binary-encounter-Bethe (BEB) theory on G0W0 levels//ωB97X-D3(BJ) run on gaseous AsMe2(NiPr2), name: (diisopropylamino)dimethylarsine (remark: not checked against measurements) finished: electron-impact ionization rate coefficient (Maxwellian electrons, kT = 2 eV) = 1.1e-15 m³/s, electron-impact ionization rate coefficient (Maxwellian electrons, kT = 3 eV) = 7.5e-15 m³/s, electron-impact ionization rate coefficient (Maxwellian electrons, kT = 5 eV) = 4.5e-14 m³/s, electron-impact ionization rate coefficient (Maxwellian electrons, kT = 10 eV) = 2.3e-13 m³/s
HSE06 ΔSCF on r2SCAN+rVV10 geometries run on bare (10-10) face of GaN, C atom (bonded to O and Co) of intact adsorbed CoCp(CO)2, coverage 1.01 per nm² (remark: not checked against measurements; less sure, as electrons probably drifted into a level that the hole pulls down) finished: core-level C 1s binding-energy shift (relative to C bonded to O and Co in gaseous CoCp(CO)2) = -0.84 eV
r2SCAN+rVV10 run on H-passivated Si(100)-(2×1), each dimer atom bonded to one H, reaction Si-H* + SbCl3 → Si-SbCl2* + HCl (ligand exchange on a hydrogen-ended surface), 1.18 nm² cell finished: length of the new Sb-Si bond in the product = 2.63 Å
HSE06 ΔSCF on r2SCAN+rVV10 geometries run on hydroxylated (-111) surface of monoclinic HfO2 with 2.3 terminal and 2.3 bridging OH groups per nm², O atom (in C8H19HfO3; bonded to H and Hf, and to Hf of the surface) of the adsorbed product of the step O-Hf(OtBu)3* + H2O → O-Hf(OH)(OtBu)2* + tBuOH (earlier: Hf(OtBu)4 binds at O-H and loses OtBu as tBuOH), coverage 0.76 per nm² (remark: its lab check passed, but had no case like this; the product may have lower forms) finished: core-level O 1s binding energy (from the vacuum level of the adsorbate-free surface, calibrated to one measured line) = 537.39 eV, core-level O 1s binding-energy shift (relative to the substrate's own line) = 2.19 eV
DFT-PBEsol run on a single Na adatom on bare α-quartz SiO2(0001), closed by siloxane bridges (remark: the same calculation in r2SCAN+rVV10 missed its lab check on metal adatoms) finished: adsorption energy from the free atom (negative if bound) = -0.189 eV
DFT-r2SCAN run on antimony-doped TiO2 in the anatase (I41/amd) structure (Sb on 1.56% of Ti sites, 4.6×10²⁰ Sb atoms per cm³), periodic array of neutral dopants, at the undoped r2SCAN lattice, no spin-orbit coupling (remark: the same calculation in HSE06 missed its lab check) finished: calculated change in the band gap on doping (between the host-like band edges) = 0.055 eV
PBEsol on HSE06 geometries run on 3C-SiC [F-43m], Be substituting for Si (BeSi), 3C polytype, charge 0, spin 1, about C2v symmetry, nucleus: C with 4 Si at 1.89 to 1.90 Å, 3.0 Å from the atom with the most spin, mean of 2 alike finished: isotropic ¹³C hyperfine coupling a = 4.05 MHz, axial ¹³C hyperfine coupling b (A∥ = a + 2b) = 2.59 MHz, net spin on the atom (in its Voronoi cell) = 0.050 electrons
r2SCAN+rVV10 run on bare (010) facet of β-phase Ga2O3, band of the antisymmetric C-H stretch of CH3 bonded to Si (4 modes per cell) at the reacting site after the step SiMe3(NMe2) → SiMe3* + NMe2*, 1.4 nm² cell (remark: not checked against measurements; the product may have lower forms) finished: infrared intensity (per cell, field normal to the surface) = 21 km/mol